{"formula": "Al2SSe2", "sg": "No. 9", "case": "+1% strain applied along the [001] axis", "xc": "hybrid DFT (HSE06)", "first-shell Al bond distance (max.) [Å]": 2.443, "⟨ε_⊥⟩ [%]": -0.227}